Simulation summary

Formula & Space group & Method & Result \\
\hline
Al4Pt2Ni3 & C2/m & DFT-r2SCAN & elastic constant C11 277 GPa; elastic constant C12 165 GPa; elastic constant C13 127 GPa; elastic constant C22 271 GPa; elastic constant C23 134 GPa; elastic constant C33 295 GPa \\
NpLiCsS3 & Cmcm & r²SCAN+rVV10 & effective mass of electrons along the crystallographic c axis 2.8 m₀; a-axis electron effective mass 6.3 m₀ \\
Zn2Mg2As3 & C2/m & DFT-r2SCAN & E_above_hull 62 meV atom⁻¹; cohesive energy per atom 2.58 eV atom⁻¹; mass density 4.91 g cm⁻³ \\
MnMgO2 & R-3m & GW (G₀W₀@r²SCAN) & theoretical band gap 3.90 eV \\
LuGdS3 & Cmcm & DFT-r2SCAN & saturation magnetization 0.73 T \\
SnMn & P63/mmc & DFT-r2SCAN & average volume per atom 20.8 Å³ per atom \\
RhNi2Mg2O6 & C2/m & r²SCAN+U & average Mg Bader charge 1.76 e; average Ni Bader charge 1.30 e; average Rh Bader charge 1.52 e; average O Bader charge -1.27 e \\
NH4BeF3 & P21/c & r²SCAN+SOC & valence-band spin splitting 0.00 meV; VB spin-splitting coefficient α 0.00 eV Å; conduction-band spin splitting 0.00 meV; CB spin-splitting coefficient α 0.00 eV Å \\